Calculated properties

Mg3Pt6CoNi2 (space group C2/m) was studied in HSE06 (remark: doubtful), where its ΔE_f equals -0.69 eV/atom.